Computed values

a mean-field microkinetic model on r²SCAN+rVV10//rev-vdW-DF2 (worse than guessing on published processes) run on thermal ALD of Ru on Ru(0001) from Ru(CH2CHCH2)2(cod), then O3, then H2, doses: 10 Pa for 2 s then 100 Pa for 10 s then 100 Pa for 10 s, with 5 s purges, cod: 1,5-cyclooctadiene (remark: this model missed its lab check; the model has no sink for the precursor's carbon, so any that stays limits growth; no growth of Ru, with solid RuO2 favoured; that may be false, as this functional puts deposition too far uphill) finished: net per-cycle Ru growth at 100 °C = 0.00 atoms/nm²